Computed values

## two-atom system of uncharged N and Si in free space, lowest electronic state found, relative to the separate atoms
scalar-relativistic ωB97M-V results
remark: not checked against measurements
E_int at R = 0.9 Å: 37.70 eV
E_int at R = 1 Å: 19.86 eV
E_int at R = 1.1 Å: 8.637 eV
E_int at R = 1.2 Å: 1.918 eV
E_int at R = 1.3 Å: -1.864 eV
E_int at R = 1.4 Å: -3.782 eV

## two-atom system of uncharged Si and Pd in free space, lowest electronic state found, relative to the separate atoms
scalar-relativistic ωB97M-V results
remark: not checked against measurements
E_int at R = 0.2 Å: 11494.7 eV
E_int at R = 0.25 Å: 7050.4 eV
E_int at R = 0.3 Å: 4648.5 eV
E_int at R = 0.35 Å: 3240.9 eV
E_int at R = 0.4 Å: 2297.2 eV
E_int at R = 0.45 Å: 1643.3 eV